First-principles data

## Fe4 La1 P12 (Im-3), neutral phosphorus vacancy, 34-atom simulation cell
PBEsol results
mean radial displacement of the defect's first coordination shell (positive outward): 0.128 Å
greatest distance moved by any host atom: 0.251 Å

## PbSiGe2 (R3m), neutral Pb vacancy, 28-atom cell
PBE results
mean radial displacement of the defect's first coordination shell (positive outward): -0.594 Å
greatest distance moved by any host atom: 0.846 Å

## CuAu-ordered GaAlAs2, neutral arsenic vacancy, 64-atom simulation cell
LDA results
mean radial displacement of the defect's first coordination shell (positive outward): -0.304 Å
greatest distance moved by any host atom: 0.323 Å

## Hf3 O8 Zr1 (P2/m), neutral oxygen vacancy (site 4 of 4), 24-atom simulation cell
PBE results
mean radial displacement of the defect's first coordination shell (positive outward): -0.016 Å
greatest distance moved by any host atom: 0.056 Å

## Bi1 Sb3 Te6 (Cm), neutral antimony vacancy (site 1 of 3), 30-atom simulation cell
PBE+D3(BJ) results
mean radial displacement of the defect's first coordination shell (positive outward): -0.064 Å
greatest distance moved by any host atom: 0.149 Å

## β-MoGe2 (I4/mmm), neutral germanium vacancy, 27-atom simulation cell
PBE results
mean radial displacement of the defect's first coordination shell (positive outward): -0.026 Å
greatest distance moved by any host atom: 0.323 Å

## Bi2 O2 Te1 (I4/mmm), neutral bismuth vacancy, 25-atom simulation cell
LDA results
mean radial displacement of the defect's first coordination shell (positive outward): 0.182 Å
greatest distance moved by any host atom: 0.183 Å

## B11 TiCu, neutral copper vacancy, 32-atom simulation cell
PBE results
remark: doubtful: the result may have an error that comes from the set-up or the analysis
mean radial displacement of the defect's first coordination shell (positive outward): -0.044 Å

## Ga3AlAs4 (Amm2), neutral As-on-Al antisite, 32-atom cell
PBE results
mean radial displacement of the defect's first coordination shell (positive outward): 0.130 Å
greatest distance moved by any host atom: 0.141 Å

## Al2 Cu1 Rh1 (Pmm2), neutral rhodium vacancy (site 3 of 3), 24-atom simulation cell
PBEsol results
mean radial displacement of the defect's first coordination shell (positive outward): -0.101 Å
greatest distance moved by any host atom: 0.116 Å

## Ge7 Si1 Sn2 (Cm), neutral tin vacancy (next to 3 Ge and 1 Si), 30-atom simulation cell
r²SCAN results
mean radial displacement of the defect's first coordination shell (positive outward): -0.332 Å
greatest distance moved by any host atom: 0.510 Å

## α-Ti (P6_3/mmc), neutral vacancy, 36-atom simulation cell
r²SCAN results
mean radial displacement of the defect's first coordination shell (positive outward): -0.016 Å
greatest distance moved by any host atom: 0.044 Å

## Al2 La1 O6 Y1 (R32), neutral aluminum-on-yttrium antisite defect, 40-atom simulation cell
PBEsol results
mean radial displacement of the defect's first coordination shell (positive outward): -0.404 Å
greatest distance moved by any host atom: 0.404 Å

## TaC (P63mc), neutral Ta vacancy (site 1 of 2), 32-atom cell
r²SCAN results
mean radial displacement of the defect's first coordination shell (positive outward): 0.100 Å
greatest distance moved by any host atom: 0.112 Å

## R8 Si, neutral vacancy (site 2 of 2), 32-atom simulation cell
PBE results
mean radial displacement of the defect's first coordination shell (positive outward): -0.387 Å
greatest distance moved by any host atom: 1.155 Å

## alpha-Ge3N4, neutral nitrogen vacancy (site 4 of 4), 28-atom simulation cell
PBEsol results
mean radial displacement of the defect's first coordination shell (positive outward): -0.093 Å
greatest distance moved by any host atom: 0.093 Å